InAlO3 (space group R-3) by DFT-PBEsol -> lowest ω_opt(Γ) (< 0 if imaginary) 142.7 1/cm, average ε∞ 4.179, directionally averaged lattice thermal conductivity κL at 300 K 12.40 W/(m·K), lattice contribution to the thermal conductivity normal to the c axis at 300 K 11.91 W/(m·K), c-axis κ_lat at 300 K 13.37 W/(m·K), isotopically pure lattice thermal conductivity κ_pure at 300 K, averaged over x, y and z 12.41 W/(m·K)
Mg2SiGeO6 (space group C2/m) by rSCAN -> volume per atom 8.6 Å^3/atom
ZnLaSn (space group I4/mmm) by HISS -> theoretical band gap 0.00 eV
Mo2RuRh3Si2 (space group I4mm) by LAK -> near-Fermi-level density of states (DOS, window half-width ≈ 0.2 eV) 0.443 states/eV per atom
B5N2PAs2 (space group Cm) by HISS+SOC -> theoretical minimum direct band gap 2.309 eV, hole effective mass (harmonic mean over directions) 0.302 mₑ
Ga4P2AsSb (space group P3m1) by PBEsol+D3 (remark: doubtful: it includes the strain energy of another functional's geometry) -> formation energy -0.24 eV per atom
Sr3SeTe2 (space group Immm) by optPBE-vdW -> volume per atom 35.8 Å^3/atom
HfGeS (space group P4/nmm) by DFT-PBEsol -> ρλ along the c-axis 104.8 10⁻¹⁶ Ω m²
MgCdSn2P4 (space group I-4) by PET-OMAD-S (machine-learned potential) -> formation energy -0.19 eV per atom
ordered PbS0.75Te0.25 (space group C2/m) by DFT-r2SCAN -> formation energy -0.62 eV per atom
Sn7Si3C4 (space group R3m) by PET-MAD-S 1.6 (machine-learned potential) (remark: without LO-TO splitting) -> ω_max(Γ) 1065 1/cm
ZrNi4Ag (space group F-43m), (001) in-plane biaxial strain of -1.2% by EAM (force field) -> volume per atom 13.1 Å^3/atom
CuAl4 (space group R-3m) by HISS -> near-Fermi-level density of states (DOS, window half-width ≈ 0.2 eV) 0.296 states/eV per atom
WC-type NbN by PET-OMAD-S (machine-learned potential) -> arithmetic mean of the Voigt and Reuss shear moduli 186.9 GPa, Hill-averaged Young's modulus 463.0 GPa, elastic stiffness coefficient c11 511.3 GPa, elastic stiffness coefficient c12 173.3 GPa, elastic stiffness coefficient c13 156.0 GPa, elastic stiffness coefficient c33 679.9 GPa [lab value: NbN (phase not stated): shear modulus = 156 GPa (isotropic average); NbN (ε, hexagonal, P63/mmc): Young's modulus = 480 GPa]
SrCu2O2 (space group I41/amd) by TM -> volume per atom 14.3 Å^3/atom
Li2Sr2PBi (space group P-6m2) by PET-OMat-S (machine-learned potential) -> lowest ω_opt(Γ) (< 0 if imaginary) 66.64 1/cm
VW2C2N (space group Amm2) by DFT-PBEsol (remark: without LO-TO splitting) -> ω_max(Γ) 693 1/cm
GaAl4As5 (space group R3m) by DFT-PBEsol -> volume per atom 22.8 Å^3/atom
Lu3LiAl2 (space group P4/mmm) by PET-MAD-S 1.6 (machine-learned potential) -> elastic stiffness coefficient c44 44.23 GPa, ν (Hill average) 0.257, longitudinal sound speed in the polycrystalline material 3.624 km s⁻¹, S-wave velocity of the polycrystalline material 2.073 km s⁻¹, Debye temperature (elastic) 244.3 K
Al5P2AsSb2 (space group R3m), (0001) in-plane biaxial strain of -2% by HISS+SOC -> theoretical minimum direct band gap 1.420 eV, strain energy per atom 10.21 meV atom⁻¹, half-trace of the in-plane stress tensor (compression negative) -3.499 GPa
ordered Mg0.8Zn0.2O (space group I4/m) by DFT (LDA) -> average ε∞ 3.504, long-wavelength refractive index n∞ averaged over polarisation directions 1.872, ne − no 0.021
N (space group Immm) by HSE06+D3 (remark: doubtful: two programs disagree under rev-vdW-DF2) -> unit-cell parameter a 3.642 Å, unit-cell parameter b 4.666 Å, lattice parameter c 5.009 Å
BaPtS (space group P63/mmc) by PET-OMAD-S (machine-learned potential) -> compression modulus 80 GPa
CuCdAs (space group P63mc), in the unit cell of CuZnAs by DFT-PBEsol -> lowest ω_opt(Γ) (< 0 if imaginary) -43.29 1/cm